DFT results

Formula; Space group; System; Theory; Remark; Result
Mo3Si; Pm-3n; free-standing 0.78 nm thick (110) film, 9 atomic layers, both faces Si-terminated, 300 K, current along [1-10]; RPBE on rescaled r2SCAN geometries; not checked against measurements; "conductance per unit width in the ballistic limit 5.03 G₀/nm; ballistic conductance normalised to cross-sectional area 0.498 ×10¹⁵ S/m²; per-area ballistic conductance ratio (G/A)/(G/A)_bulk 0.652; electrical conductivity normalized to the bulk value for the same constant relaxation time 0.412"
ScAl3; Pm-3m; free-standing 0.71 nm thick (111) film, 3-atomic-layer slab, ordered H adsorption on the top side at a coverage of 3.5 × 10¹⁴ atoms/cm², conduction along [10-1] at 300 K; DFT-r2SCAN; not checked against measurements; "ballistic conductance per width G/W at -0.2 eV relative to the Fermi level 3.94 G₀/nm; ballistic conductance per width G/W at -0.1 eV relative to the Fermi level 3.31 G₀/nm; ballistic conductance per width G/W at +0.1 eV relative to the Fermi level 3.28 G₀/nm; ballistic conductance per width G/W at +0.2 eV relative to the Fermi level 4.30 G₀/nm"
NiSi2; Fm-3m; free-standing 0.62 nm thick (111) film, 6 atomic layers, both faces Si-terminated and cut 0.78 Å above the next Ni layer, 300 K, current along [10-1]; PBEsol on rescaled r2SCAN geometries; "not checked against measurements; a slightly lower magnetic state may exist"; "ballistic conductance per width G/W at -0.2 eV relative to the Fermi level 3.66 G₀/nm; ballistic conductance per width G/W at -0.1 eV relative to the Fermi level 3.80 G₀/nm; ballistic conductance per width G/W at +0.1 eV relative to the Fermi level 5.70 G₀/nm; ballistic conductance per width G/W at +0.2 eV relative to the Fermi level 5.49 G₀/nm"
IrSi; Pnma; free-standing 1.11 nm thick (100) film, 12 atomic layers, both faces Si-terminated and cut 1.00 Å above the next Ir layer, 300 K, current along [010]; RPBE on rescaled r2SCAN geometries; not checked against measurements; "conductance per unit width in the ballistic limit 8.58 G₀/nm; ballistic conductance normalised to cross-sectional area 0.593 ×10¹⁵ S/m²; per-area ballistic conductance ratio (G/A)/(G/A)_bulk 0.878; electrical conductivity normalized to the bulk value for the same constant relaxation time 0.637"
CoSi2; Fm-3m; free-standing 3.07 nm thick (111) film, slab of 30 atomic planes cleaved to leave Si 0.77 Å above the underlying Co plane on each face, conduction along [10-1] at 300 K; DFT-r2SCAN; not checked against measurements; "conductance per unit width in the ballistic limit 30.0 G₀/nm; ballistic conductance normalised to cross-sectional area 0.757 ×10¹⁵ S/m²; per-area ballistic conductance ratio (G/A)/(G/A)_bulk 0.947; electrical conductivity normalized to the bulk value for the same constant relaxation time 0.784"
Rh; Fm-3m; free-standing 1.33 nm thick (100) film, 7 ML, T = 300 K, I ∥ [011]; RPBE on rescaled r2SCAN geometries; not checked against measurements; "conductance per unit width in the ballistic limit 29.4 G₀/nm; ballistic conductance normalised to cross-sectional area 1.69 ×10¹⁵ S/m²; per-area ballistic conductance ratio (G/A)/(G/A)_bulk 0.747; electrical conductivity normalized to the bulk value for the same constant relaxation time 0.594"
Cu; Fm-3m; free-standing 3.1 nm thick (111) film, 15-atomic-layer slab, ordered F adsorption on the top side at a coverage of 9 × 10¹⁴ atoms/cm², conduction along [1-21] at 300 K; PBEsol on rescaled r2SCAN geometries; not checked against measurements; "conductance per unit width in the ballistic limit 39.9 G₀/nm; ballistic conductance normalised to cross-sectional area 1.00 ×10¹⁵ S/m²; per-area ballistic conductance ratio (G/A)/(G/A)_bulk 0.882; electrical conductivity normalized to the bulk value for the same constant relaxation time 0.753; G_bal/G_bal,clean along the same crystal direction 0.915"
Ir; Fm-3m; free-standing 1.16 nm thick (100) film, 6 ML, T = 300 K, I ∥ [001]; RPBE on rescaled r2SCAN geometries; not checked against measurements; "conductance per unit width in the ballistic limit 25.8 G₀/nm; ballistic conductance normalised to cross-sectional area 1.71 ×10¹⁵ S/m²; per-area ballistic conductance ratio (G/A)/(G/A)_bulk 0.852; electrical conductivity normalized to the bulk value for the same constant relaxation time 0.679"
Au; Fm-3m; free-standing 2.38 nm thick (111) film, 10 ML, T = 300 K, I ∥ [10-1]; RPBE on rescaled r2SCAN geometries; not checked against measurements; "conductance per unit width in the ballistic limit 27.2 G₀/nm; ballistic conductance normalised to cross-sectional area 0.869 ×10¹⁵ S/m²; per-area ballistic conductance ratio (G/A)/(G/A)_bulk 0.996; electrical conductivity normalized to the bulk value for the same constant relaxation time 0.966"
Mo; Im-3m; free-standing 2.23 nm thick (110) film, 10 ML, T = 300 K, I ∥ [001]; PBEsol + non-self-consistent spin-orbit coupling on rescaled r2SCAN geometries; not checked against measurements; "conductance per unit width in the ballistic limit 37.3 G₀/nm; ballistic conductance normalised to cross-sectional area 1.31 ×10¹⁵ S/m²; per-area ballistic conductance ratio (G/A)/(G/A)_bulk 1.01; electrical conductivity normalized to the bulk value for the same constant relaxation time 0.876"
Ru; P63/mmc; free-standing 2.35 nm thick (10-10) film, conduction along [1-210] at 300 K, 20 layers of atoms, each face ending in Ru and cut 0.78 Å above the layer beneath; PBEsol on rescaled r2SCAN geometries; "not checked against measurements; functionals differ widely on its moments"; "conductance per unit width in the ballistic limit 37.5 G₀/nm; ballistic conductance normalised to cross-sectional area 1.24 ×10¹⁵ S/m²; per-area ballistic conductance ratio (G/A)/(G/A)_bulk 0.846; electrical conductivity normalized to the bulk value for the same constant relaxation time 0.658; relative contribution of the higher-conductance spin channel to the ballistic conductance 50 %"
MoP; P-6m2; free-standing 0.65 nm thick (11-20) film, 4 ML, T = 300 K, I ∥ [0001]; DFT-r2SCAN; not checked against measurements; "conductance per unit width in the ballistic limit 4.86 G₀/nm; ballistic conductance normalised to cross-sectional area 0.582 ×10¹⁵ S/m²; per-area ballistic conductance ratio (G/A)/(G/A)_bulk 0.792; electrical conductivity normalized to the bulk value for the same constant relaxation time 0.395"